Calculated properties

- triclinic C6H6N4O2 (No. 2): r2SCAN+rVV10 heat of formation -0.3 eV per atom
- trigonal CsCaMn2Br8 (No. 147): r2SCAN+U+rVV10 heat of formation -1.5 eV per atom
- monoclinic AgCu4F8 (No. 12): r2SCAN heat of formation -1.6 eV per atom
- MnRhGe (Pnma): r2SCAN heat of formation -0.5 eV per atom
- Ca3Ir2In3 (Pnma): r2SCAN heat of formation -0.5 eV per atom
- rhombohedral Zn2FeRh3O8 (No. 166): r2SCAN+U heat of formation -1.4 eV per atom
- tetragonal Sr2Ni4BiSb3 (No. 115): r2SCAN heat of formation -0.5 eV per atom
- orthorhombic Y5Fe2Se2 (No. 63): r2SCAN heat of formation -0.8 eV per atom
- monoclinic Ba2VCl6 (No. 14): r2SCAN+U+rVV10 heat of formation -2.5 eV per atom
- Ba4Al3Ge (Pmm2): r2SCAN heat of formation -0.3 eV per atom
- rhombohedral YAu4Zn2Al (No. 166): r2SCAN heat of formation -0.5 eV per atom
- tetragonal NaZnPSe4 (No. 82): r2SCAN+rVV10 heat of formation -0.6 eV per atom
- Cu8Zn2Ge (C2/m): r2SCAN heat of formation 0.0 eV per atom
- monoclinic Mn2Te3 (No. 12): r2SCAN+rVV10 heat of formation -0.5 eV per atom
- tetragonal Ca2PbSnTe4 (No. 139): r2SCAN+rVV10 heat of formation -1.1 eV per atom
- orthorhombic Sr2SnO4 (strontium orthostannate) (No. 55): r2SCAN heat of formation -2.6 eV per atom
- hexagonal Ca6SiBi2 (No. 189): r2SCAN+rVV10 heat of formation -0.8 eV per atom
- tetragonal VNi4Zn3 (No. 123): r2SCAN heat of formation -0.2 eV per atom
- tetragonal Ba3HfS5 (No. 140): r2SCAN+rVV10 heat of formation -2.2 eV per atom
- hexagonal Y3NiAl3Sn2 (No. 189): r2SCAN heat of formation -0.7 eV per atom
- C7H7Cl2CuNO (P-1): r2SCAN+rVV10 heat of formation -0.3 eV per atom
- triclinic NH4FeCl3 (No. 1): r2SCAN+U+rVV10 heat of formation -0.9 eV per atom
- cubic Cs6CdCl8 (No. 225): r2SCAN+rVV10 heat of formation -2.1 eV per atom
- rhombohedral Li2(BH4)(NH2) (No. 148): r2SCAN heat of formation -0.5 eV per atom
- rhombohedral Zn3Al2Te6 (No. 146): r2SCAN+rVV10 heat of formation -0.5 eV per atom
- triclinic CsMnGe2Br8 (No. 2): r2SCAN+U+rVV10 heat of formation -0.9 eV per atom
- monoclinic Fe2IrPd2Pt2 (No. 12): r2SCAN heat of formation -0.1 eV per atom
- monoclinic Y2CuS4 (No. 11): r2SCAN heat of formation -1.7 eV per atom
- hexagonal SrIrAl9 (No. 194): r2SCAN heat of formation -0.4 eV per atom
- SrCuAtO6 (P312): r2SCAN heat of formation -1.0 eV per atom
- hexagonal ScHCl2 (No. 194): r2SCAN+rVV10 heat of formation -1.9 eV per atom
- orthorhombic HfCrFe (No. 74): r2SCAN heat of formation 0.0 eV per atom